MoW₂N₃ [P3m1, no. 156], Sb(Mo) (site 2 of 2), 1 in every 8 substituted | GGA-PBEsol (remark: doubtful: it includes the strain energy of another functional's geometry) | substitution energy 2.7 eV
WNbS₂Te₂ [P-6m2, no. 187], Re(W), 1 in every 4 substituted | LAK (remark: doubtful: it includes the strain energy of another functional's geometry) | substitution energy 1.3 eV
Sc₂AgNaTe₂Se₂ [P4/mmm, no. 123], Mg(Ag), 1 in every 4 substituted | LDA (remark: doubtful: it includes the strain energy of another functional's geometry) | substitution energy -1.7 eV
NbHfCN [R3m, no. 160], Bi(Nb), 1 in every 7 substituted | r²SCAN (remark: doubtful: it includes the strain energy of another functional's geometry) | substitution energy 6.1 eV
PtZrS₂Se₂ [P3m1, no. 156], Cl(S) (next to 3 Zr), 1 in every 8 substituted | rev-vdW-DF2 | substitution energy -0.2 eV
Sn₂ZrSSe₅ [P3m1, no. 156], Al(Sn) (site 2 of 2), 1 in every 8 substituted | PBE+D3(BJ) | substitution energy -0.4 eV
Si₂GeN₄ [P2₁/m, no. 11], C(N) (site 2 of 4), 1 in every 16 substituted | MS2 (remark: doubtful: it includes the strain energy of another functional's geometry) | substitution energy 3.3 eV
AlGaAs₂ [P1, no. 1], Pb(Al) (site 1 of 3), 1 in every 6 substituted | GGA-PBE (remark: doubtful) | substitution energy 2.0 eV
SnGe₃ [P-3m1, no. 164], In(Ge) (site 2 of 3), 1 in every 24 substituted | r²SCAN | substitution energy 0.6 eV
As₂S₃ [C2/m, no. 12], Si(As) (6-fold site), 1 in every 12 substituted | rVV10 (remark: doubtful) | substitution energy -0.4 eV
zincblende GaSb [F-43m, no. 216], Sn(Sb), 1 in every 16 substituted | PW91 (remark: doubtful: it includes the strain energy of another functional's geometry) | substitution energy 0.5 eV
La2FeCoSi2 [P-4m2], Ga substituting for Si, 1 in 8 | GGA-PBE | substitution energy 1.0 eV